| formula | symmetry | system | method | remark | result | measured |
|---|---|---|---|---|---|---|
| GaP | R-3m | -2.4% biaxial strain in the (10-10) plane | DFT (LDA) | - | mh* (harmonic average over directions) 0.223 m0; strain energy per atom 13.96 meV per atom; average of the two in-plane principal stresses (tension taken as positive) -4.763 GPa | unstrained GaP (F-43m): hole mass 0.6 m_e (weighted average) |
| Ba2YBiO6 (barium yttrium bismuth oxide) | P4/mmm | - | DFT-PBEsol | doubtful | mh* (harmonic average over directions) 0.787 m0 | - |
| ZnPbCl6 (zinc lead chloride) | - | sheet | DFT (LDA) | doubtful | mh* (harmonic average over directions) 2.664 m0 | - |
| SrMgF4 | P4/nmm | - | DFT-PBEsol | doubtful | mh* (harmonic average over directions) 3.107 m0 | - |